Simulation summary

According to ωB97M-V/SMD//B3LYP-D4, Si–N bond cleavage in the silicon nitride cluster model SiF₃-NHSiH₃ by F⁻ with NH₄⁺ in aqueous solution (1 M pre-complexed etchant, +3 explicit H2O, associative route) (remark: this method missed its lab check) has a G_rel of the 4th intermediate (adduct, 25 °C, separated reactants as reference) of -57.7 kJ mol⁻¹, a Gibbs free energy of the fifth transition state (Si–N bond cleavage) relative to the separated reactants at 25 °C of -36.6 kJ mol⁻¹ and a Gibbs free energy of the product complex relative to the separated reactants at 25 °C of -53.9 kJ mol⁻¹.
According to PBE0-D3(BJ)/SMD//B3LYP-D4, Si–N bond cleavage by aqueous HF₂⁻ in the silicon nitride cluster model Si(NH₂)₂F-NHSiH₃ (1 further explicit water, etchant at 1 mol/L, associative path) (remark: this method missed its lab check; with so few waters the separated reactants lie too high, so the etchant seems too reactive) has a G_rel of the 4th intermediate (adduct, 25 °C, separated reactants as reference) of 33.2 kJ mol⁻¹, a TS5 Gibbs free energy w.r.t. reactants at infinite separation (H transfer, 25 °C) of 37.5 kJ mol⁻¹, a ΔG of the fifth intermediate (adduct) vs. separated reactants at 25 °C of 37.3 kJ mol⁻¹ and a Gibbs free energy of the product complex relative to the separated reactants at 25 °C of -29.7 kJ mol⁻¹.
According to r2SCAN-D4/SMD//B3LYP-D4, Si nitride Si-N scission by HF (Si(NH₂)₂F-NHSiH₃ cluster, aqueous phase) (2 additional explicit H₂O, etchant at 1 mol L⁻¹, associative reaction path) (remark: this method missed its lab check) has a G_rel of the 4th intermediate (adduct, 25 °C, separated reactants as reference) of -53.6 kJ mol⁻¹ and a Gibbs free energy of the product complex relative to the separated reactants at 25 °C of -114.3 kJ mol⁻¹.
According to PBE0-D3(BJ)/SMD//B3LYP-D4, the aqueous cleavage of the Si-N bond of SiF3-N(SiH3)2 (a cluster model of silicon nitride) by H2SO4 (3 further explicit waters, etchant at 1 mol/L, its parts already together, associative path) (remark: this method missed its lab check) has a G_rel of the 4th intermediate (adduct, 25 °C, separated reactants as reference) of 31.6 kJ mol⁻¹, a Gibbs free energy of the fifth transition state (Si–N bond cleavage) relative to the separated reactants at 25 °C of 43.6 kJ mol⁻¹ and a Gibbs free energy of the product complex relative to the separated reactants at 25 °C of -1.6 kJ mol⁻¹.